Simulation summary

Compound & Space group & System & Theory & Remark & Result \\
\hline
unsaturated bond on a Ga atom bonded to three N atoms, close to the interface of SiO$_2$ on GaN(1$\bar{1}$00) & - & 0.7 Å into the GaN from interface 2, Fermi level at the VBM of GaN, against H2 molecules & HISS & one site in one model; not checked against measurements & defect formation energy from the H-passivated site, charge state +1 -2.18 eV; defect formation energy from the H-passivated site, charge state 0 1.16 eV; defect formation energy from the H-passivated site, charge state -1 5.50 eV \\
gaseous RuBr4 & - & name: ruthenium tetrabromide & PBE0-D3(BJ)//ωB97X-D3(BJ) & not checked against measurements & ionisation energy (vertical) 8.91 eV; IP_ad 8.90 eV; vertical electron affinity 2.98 eV \\
InGaZnO$_4$ in a low-density amorphous state at 5.53 g/cm³ & - & O atom (bonded to 2 In and 1 Ga; 3.36 Å from the defect) at an O vacancy holding two H (charge 0; as two H on metals; the missing O was bonded to 1 In and 2 Ga; nearest metals Ga at 1.6 Å, In at 2.2 Å, Ga at 2.5 Å, Zn at 2.9 Å and Ga at 3.6 Å) & r2SCAN & such values missed their lab check; a learned potential made the glass & nuclear quadrupole coupling constant C_Q of ¹⁷O 4.73 MHz; η (EFG) 0.73 \\
reaction MoCp(CO)(NO)* → Mo(CO)(NO)* + (Cp)* on Mo(110) & - & - & rev-vdW-DF2 & this method missed its lab check; a much lower path may exist; an earlier saddle may be higher; no saddle, and the path may rise further & top of the proposed energy profile, referenced to the adsorbed reactant 1.93 eV \\
Si dangling bond (backed by two Si and one O) with P in place of the Si near the interface of La-doped HfO2/SiO2 on Si(001) & - & depth 0.4 Å in the Si, lower (001) face against SiO$_2$, interface 4 & HSE06 & one site in one model & total spin magnetisation in charge state 0 0.00 Bohr magnetons; shortest bond distance from the P atom, to a neighbouring O, charge state 0 1.65 angstrom; partial charge of the phosphorus atom from intrinsic atomic orbitals, charge state 0 0.36 e \\
the gas-phase ion-pair formation e⁻ + GeMe3F → GeMe3⁺ + F⁻ + e⁻ & - & - & B2GP-PLYP-D3(BJ)//ωB97X-D3(BJ) & not checked against measurements & thermochemical threshold E$_{th}$(0 K) 8.66 eV \\
electron-induced dipolar dissociation of gaseous RuF(NH2) into F⁻ and Ru(NH2)⁺ & - & - & CCSD(T)//ωB97X-D3(BJ) & not checked against measurements & thermochemical threshold E$_{th}$(0 K) 9.05 eV \\
the reaction Ir(CH2CHCH2)(CO)2* → Ir(CH2CHCH2)(CO)* + CO* on Ir(111) & - & - & optB88-vdW//rev-vdW-DF2 & the same calculation in rev-vdW-DF2 missed its lab check & E$_a$ from the adsorbed reactant 0.24 eV \\
amorphous SiO2 with 4.1 OH per nm² & - & bis(ethylcyclopentadienyl)ruthenium adsorbed on a full inhibitor layer of butyl(dimethylamino)dimethylsilane (bound by SiMe2(nBu)(NMe2) + H* → SiC6H15* + C2H7N; 2.1 per nm²), less one molecule per cell,, 1.45 nm² cell & HSE06-D3(BJ)//r2SCAN+rVV10 & not checked against measurements; one patch of a glass that a learned potential made; the slab has a lower form & adsorption energy of the intact molecule, negative when bound -1.17 eV \\
amorphous In-Ga-Zn oxide (In:Ga:Zn = 1:1:2) & - & Zn atom (bonded to 4 O at 1.93 to 2.11 Å), defect-free, quenched sample 1 & HSE06 on r2SCAN geometries & such values missed their lab check; a learned potential made the glass & nuclear quadrupole coupling constant C_Q of ⁶⁷Zn 32.1 MHz \\
tetragonal germanium dioxide & - & vacancy on the germanium sublattice, charge -3, spin 1/2, about C1 symmetry, nucleus: O with 2 Ge at 1.77 Å, 2.78 Å from the atom with the most spin & PBEsol on HSE06 geometries & - & a$_{iso}$(¹⁷O) -5.30 MHz; ¹⁷O dipolar hyperfine coupling T (A∥ = a$_{iso}$ + 2T) -8.42 MHz; ¹⁷O nuclear quadrupole coupling e²Qq/h -6.21 MHz; integrated spin magnetization in the atom's Voronoi volume 0.054 electrons \\
clean TiN(100) surface & - & Cl atom (in Cl2HSi; bonded to Si, and to Ti of the surface; one of 2 alike) of reacted SiHCl3 (split into Cl2HSi (on Ti) and Cl (on Ti)), adsorbed at a surface density of 0.86 × 10¹⁴ per cm² & r2SCAN on r2SCAN+rVV10 geometries & other products may be lower & ground-state QTAIM charge of Cl -0.76 e; final-state Bader charge of Cl, including the core-hole charge -0.07 e; adsorbate Bader electron gain in the core-hole state (overstates charge transfer) 0.46; initial-state ΔBE(Cl 2p3/2) range across like atoms (max − min) 0.08 eV \\
In_B–V_N complex in free-standing monolayer h-BN & - & - & r2SCAN+rVV10 & - & lowest-energy charge state for a mid-gap Fermi level 0.00 e \\
ruthenium (Ru) & P6$_3$/mmc & solute element Mo at the (0001)-oriented free surface, close-packed A step with fourfold microfacet, stepped (01$\bar{1}$9) without reconstruction (A and B steps alternate, average terrace width 10.5 Å), substitutional Mo_Ru in the surface layer at the step bottom, 8.1 Å of step per Mo & PBEsol & - & magnetic moment on the Mo atom 0.0 Bohr magnetons \\
Hf$_{0.5}$Zr$_{0.5}$O$_2$ + 6.25 at.% Gd (cation basis), orthorhombic Pbca, antipolar, with 1.56% of O sites empty to balance the dopant charge & - & epitaxially strained to the (001) plane of the polar phase at -1% biaxial strain, in its own lowest-energy orientation, single Hf$_{15}$Zr$_{15}$Gd$_2$O$_{63}$ SQS & HSE06 on r2SCAN+rVV10 geometries & not checked against measurements; 4f levels left out & highest occupied level relative to that of the polar Pca2_1 film, aligned at the anions -0.09 eV; ΔE$_C$ relative to the polar Pca21 film (aligned at the anions) 0.04 eV \\
solid Zn2(S2CNEt2)4 & - & molecular crystal, space group P21/c, Z = 2 in the primitive cell & r2SCAN+rVV10//rev-vdW-DF2 & the same calculation in rev-vdW-DF2 missed its lab check on differences between like compounds; melting and decomposition are ignored & log10 vapour pressure (Pa) at 25 °C -9.4; log10 vapour pressure (Pa) at 175 °C -0.2; log10 vapour pressure (Pa) at 225 °C 1.7; log10 vapour pressure (Pa) at 275 °C 3.2; T$_{sub}$ at a vapor pressure of 1 Torr 512 K \\
pristine (0001) facet of α-phase Al$_2$O$_3$ & - & Ru atom (bonded to 10 C, and to Al of the surface) of intact adsorbed RuCp2, adsorbed at a surface density of 0.73 × 10¹⁴ per cm² & PBEsol ΔSCF on r2SCAN+rVV10 geometries & its lab check passed, but had no case like this; its calibration, in a metal, may not carry over; less sure for a transition metal in a compound & binding energy E$_b$ of the ruthenium 3d5/2 level with respect to the vacuum level of the surface without adsorbates (calibrated to one measured line) 286.20 eV \\
silicon (Si) & - & substitutional tellurium, charge +1, spin 1/2, about Td symmetry, nucleus: Si with 4 Si at 2.36 Å, 5.91 Å from the atom with the most spin, mean of 12 alike & PBEsol on HSE06 geometries & probably depends on the cell's size; sensitive to the k-mesh; rough, as it's sensitive to the k-mesh; the isotropic part lacks core polarization & isotropic hyperfine interaction with the ²⁹Si nucleus -5.07 MHz; anisotropic part b of the silicon-29 hyperfine interaction (where A∥ = a + 2b) -0.13 MHz \\
Pt3Ti & Pm-3m & slip by 1/2[1-10] on (111), between atomic planes 2.26 Å apart & LDA on r2SCAN geometries & not checked against measurements & γ$_{us}$ (normal relaxation only) 869 mJ/m²; generalized stacking fault energy (GSFE) at the end of the slip path, relaxed only normal to the fault plane 376 mJ/m² \\
gas-phase reaction ZrCl3(NHEt) → ZrCl3(NH2) + C2H4 & - & - & r2SCAN-D4//PBE0-D3(BJ) & not checked against measurements & single-step barrier height in enthalpy at 298 K 285.0 kJ/mol \\
amorphous Si$_3$N$_4$ surface with 4.3 NH$_2$ and 4.3 NH groups per nm² & - & Br atom (bonded to Hf; one of 4 alike) of intact adsorbed HfBr4, adsorbed at a surface density of 0.86 × 10¹⁴ per cm² & HSE06 ΔSCF on r2SCAN+rVV10 geometries & its lab check passed, but had no case like this; one small patch, and a learned potential made the glass; the surface is metastable, as it has a lower form; at best metastable, as a reacted form is lower & binding energy E$_b$ of the bromine 3d5/2 level with respect to the vacuum level of the surface without adsorbates (calibrated to one measured line) 72.64 eV \\
Si adatom on Si-terminated fluorite CoSi2(111) & - & bulk-terminated, minimum-surface-energy termination & r2SCAN + transition-state theory with r2SCAN vibrations & this method missed its lab check on pure metals' adatoms; its lowest form is Si on Co's site plus Co adatom; the vibrations may not be converged with the k-points; this ideal face wouldn't be stable in equilibrium & log10[D$_{defect}$ (cm²/s)] at T = 300 °C -8.8 \\
*CH$_3$N → *CH$_3$ + *N over Cu(111) & - & - & harmonic transition-state theory on rev-vdW-DF2 & this method missed its lab check on barriers & base-10 logarithm of the forward reaction rate constant in s⁻¹ at 200 °C -8.8; base-10 logarithm of the forward reaction rate constant in s⁻¹ at 300 °C -4.9; base-10 logarithm of the forward reaction rate constant in s⁻¹ at 400 °C -2.2; log₁₀(k_−1/s⁻¹), reverse step, per site with θ = 1 for each reacting adsorbate, T = 300 °C 6.6 \\
gaseous GeCl2(OtBu)⁺ & - & singlet, cation of: (tert-butoxo)dichlorogermanium & ωB97X-D3(BJ) & the ion is at best metastable & E$_{ZPE}$ 3.536 eV \\